Simulation summary

RPBE predicts that magnesium aluminate (MgAl2O4) (space group Fd-3m, No. 227) (spinel, [110] tension, all other stress components relaxed) (remark: not checked against measurements; in r2SCAN an instability sets in before the peak) has an engineering tensile strain at peak stress of 32.5 %.